Al (Fm-3m), free-standing 0.69 nm thick (111) film, 3 atomic layers, with 7.3 O atoms/nm² adsorbed in an ordered layer on the top face, 300 K, current along [1-21]
functional: PBEsol on rescaled r2SCAN geometries
remark: not checked against measurements
ballistic conductance per unit width for a Fermi level shift of -0.2 eV: 6.85 G₀/nm
ballistic conductance per unit width for a Fermi level shift of -0.1 eV: 6.82 G₀/nm
ballistic conductance per unit width for a Fermi level shift of +0.1 eV: 5.64 G₀/nm
ballistic conductance per unit width for a Fermi level shift of +0.2 eV: 5.12 G₀/nm

cobalt silicide CoSi₂ (Fm-3m), freestanding 1.84-nm-thick (111)-oriented thin film, 18 atomic layers, Si termination top and bottom, bulk-truncated d_12(Si–Co) = 0.77 Å, ordered O adatoms (8.2 nm⁻²) on the top face only, 300 K, I ∥ [10-1]
functional: RPBE on rescaled r2SCAN geometries
remark: not checked against measurements
ballistic conductance per unit width for a Fermi level shift of -0.2 eV: 17.8 G₀/nm
ballistic conductance per unit width for a Fermi level shift of -0.1 eV: 16.7 G₀/nm
ballistic conductance per unit width for a Fermi level shift of +0.1 eV: 16.2 G₀/nm
ballistic conductance per unit width for a Fermi level shift of +0.2 eV: 14.8 G₀/nm

Pt (Fm-3m), freestanding 2.26-nm-thick (111)-oriented thin film, 10-monolayer film, J ∥ [10-1], 300 K
functional: RPBE on rescaled PBEsol geometries
remark: not checked against measurements
ballistic conductance per unit width for a Fermi level shift of -0.2 eV: 52.4 G₀/nm
ballistic conductance per unit width for a Fermi level shift of -0.1 eV: 54.9 G₀/nm
ballistic conductance per unit width for a Fermi level shift of +0.1 eV: 44.4 G₀/nm
ballistic conductance per unit width for a Fermi level shift of +0.2 eV: 36.7 G₀/nm

Ru-Al compound RuAl (Pm-3m), freestanding 1.04-nm-thick (100)-oriented thin film, thickness 7 atomic layers, two Al-terminated surfaces, plus an ordered top-side N adlayer, areal density 5.6 at./nm², T = 300 K, I ∥ [011]
functional: DFT-r2SCAN
remark: not checked against measurements
ballistic-limit G/W: 7.37 G₀/nm
ballistic conductance per unit cross-sectional area: 0.547 ×10¹⁵ S/m²
(G_bal/A)/(G_bal/A)_bulk: 0.402
CRTA conductivity divided by the bulk value at identical τ: 0.442
ballistic conductance relative to the clean film along the same crystal direction: 0.735

Co-Al compound CoAl (Pm-3m), freestanding 1.2-nm-thick (110)-oriented thin film, 6 layers of atoms, upper face decorated with ordered fluorine adatoms (8.9 nm⁻²), J ∥ [001], T = 300 K
functional: DFT-PBEsol
remark: not checked against measurements
ballistic conductance per unit width for a Fermi level shift of -0.2 eV: 12.1 G₀/nm
ballistic conductance per unit width for a Fermi level shift of -0.1 eV: 10.9 G₀/nm
ballistic conductance per unit width for a Fermi level shift of +0.1 eV: 7.81 G₀/nm
ballistic conductance per unit width for a Fermi level shift of +0.2 eV: 7.08 G₀/nm

Os (P6₃/mmc), freestanding 4.1-nm-thick (0001)-oriented thin film, 19-monolayer film, J ∥ [1-100], 300 K
functional: PBEsol + non-self-consistent spin-orbit coupling on rescaled r2SCAN geometries
remark: not checked against measurements; a lower magnetic state may have been missed
ballistic-limit G/W: 60.7 G₀/nm
ballistic conductance per unit cross-sectional area: 1.15 ×10¹⁵ S/m²
(G_bal/A)/(G_bal/A)_bulk: 1.05
CRTA conductivity divided by the bulk value at identical τ: 0.975

PtAl (P213), free-standing 0.73 nm thick (100) film, 6 atomic layers, both faces Al/Pt-terminated and cut 0.92 Å above the next Al/Pt layer, 300 K, current along the more conductive in-plane <100> axis
functional: DFT-r2SCAN
remark: not checked against measurements
ballistic-limit G/W: 4.47 G₀/nm
ballistic conductance per unit cross-sectional area: 0.473 ×10¹⁵ S/m²
(G_bal/A)/(G_bal/A)_bulk: 2.34
CRTA conductivity divided by the bulk value at identical τ: 2.11

Cu (Fm-3m), freestanding 0.51-nm-thick (110)-oriented thin film, 4-monolayer film, J ∥ [1-10], 300 K
functional: PBEsol on rescaled r2SCAN geometries
remark: not checked against measurements
ballistic-limit G/W: 8.99 G₀/nm
ballistic conductance per unit cross-sectional area: 1.38 ×10¹⁵ S/m²
(G_bal/A)/(G_bal/A)_bulk: 1.17
CRTA conductivity divided by the bulk value at identical τ: 1.14

Rh-Al compound RhAl (Pm-3m), freestanding 2.32-nm-thick (110)-oriented thin film, 11-monolayer film, J ∥ [001], 300 K
functional: DFT-r2SCAN
remark: not checked against measurements
ballistic-limit G/W: 15.3 G₀/nm
ballistic conductance per unit cross-sectional area: 0.511 ×10¹⁵ S/m²
(G_bal/A)/(G_bal/A)_bulk: 1.09
CRTA conductivity divided by the bulk value at identical τ: 0.920

Nb (Im-3m), free-standing 1.17 nm thick (110) film, 5 atomic layers, 300 K, current along [001]
functional: PBEsol on rescaled r2SCAN geometries
remark: not checked against measurements
ballistic conductance per unit width for a Fermi level shift of -0.2 eV: 28.1 G₀/nm
ballistic conductance per unit width for a Fermi level shift of -0.1 eV: 26.7 G₀/nm
ballistic conductance per unit width for a Fermi level shift of +0.1 eV: 24.5 G₀/nm
ballistic conductance per unit width for a Fermi level shift of +0.2 eV: 23.1 G₀/nm

titanium silicide TiSi₂ (Fddd), freestanding 1.07-nm-thick (001)-oriented thin film, axes chosen so that a < b < c, 5-atomic-layer slab, ordered hydrogen overlayer on the upper surface, coverage 5.1 atoms nm⁻², 300 K, current in the [1-10] direction
functional: RPBE on rescaled r2SCAN geometries
remark: not checked against measurements
ballistic conductance per unit width for a Fermi level shift of -0.2 eV: 5.74 G₀/nm
ballistic conductance per unit width for a Fermi level shift of -0.1 eV: 5.04 G₀/nm
ballistic conductance per unit width for a Fermi level shift of +0.1 eV: 5.22 G₀/nm
ballistic conductance per unit width for a Fermi level shift of +0.2 eV: 6.53 G₀/nm

Ir (Fm-3m), freestanding 0.77-nm-thick (100)-oriented thin film, 4 layers of atoms, upper face decorated with ordered oxygen adatoms (6.7 nm⁻²), J ∥ [011], T = 300 K
functional: PBEsol on rescaled r2SCAN geometries
remark: not checked against measurements
ballistic conductance per unit width for a Fermi level shift of -0.2 eV: 14.4 G₀/nm
ballistic conductance per unit width for a Fermi level shift of -0.1 eV: 14.0 G₀/nm
ballistic conductance per unit width for a Fermi level shift of +0.1 eV: 12.3 G₀/nm
ballistic conductance per unit width for a Fermi level shift of +0.2 eV: 12.7 G₀/nm

CoSi (P213), free-standing 1.75 nm thick (100) film, 32 atomic layers, both faces Co/Si-terminated and cut 0.87 Å above the next Co/Si layer, 300 K, current along the less conductive in-plane <100> axis
functional: RPBE on rescaled r2SCAN geometries
remark: not checked against measurements; functionals differ widely on its moments
ballistic conductance per unit width for a Fermi level shift of -0.2 eV: 5.22 G₀/nm
ballistic conductance per unit width for a Fermi level shift of -0.1 eV: 4.55 G₀/nm
ballistic conductance per unit width for a Fermi level shift of +0.1 eV: 4.42 G₀/nm
ballistic conductance per unit width for a Fermi level shift of +0.2 eV: 4.29 G₀/nm

Mo2N (I41/amd), free-standing 0.79 nm thick (001) film, 12 atomic layers, 300 K, current along the more conductive in-plane <100> axis
functional: RPBE on rescaled r2SCAN geometries
remark: not checked against measurements
ballistic-limit G/W: 6.97 G₀/nm
ballistic conductance per unit cross-sectional area: 0.677 ×10¹⁵ S/m²
(G_bal/A)/(G_bal/A)_bulk: 0.733
CRTA conductivity divided by the bulk value at identical τ: 0.931

molybdenum phosphide MoP (P-6m2), freestanding 3.02-nm-thick (0001)-oriented thin film, thickness 19 atomic layers, two P-terminated surfaces, T = 300 K, I ∥ [1-100]
functional: RPBE on rescaled r2SCAN geometries
remark: not checked against measurements
ballistic conductance per unit width for a Fermi level shift of -0.2 eV: 20.1 G₀/nm
ballistic conductance per unit width for a Fermi level shift of -0.1 eV: 20.1 G₀/nm
ballistic conductance per unit width for a Fermi level shift of +0.1 eV: 23.0 G₀/nm
ballistic conductance per unit width for a Fermi level shift of +0.2 eV: 21.7 G₀/nm

nickel silicide NiSi (Pnma), freestanding 0.17-nm-thick (010)-oriented thin film, 1 atom thick, at 300 K, current in the [100] direction
functional: DFT-r2SCAN
remark: not checked against measurements; as cut, the layer is separate chains rather than a bonded sheet; partly reconstructed from the ideal cut
ballistic-limit G/W: 1.90 G₀/nm
ballistic conductance per unit cross-sectional area: 0.884 ×10¹⁵ S/m²
(G_bal/A)/(G_bal/A)_bulk: 1.36
CRTA conductivity divided by the bulk value at identical τ: 0.741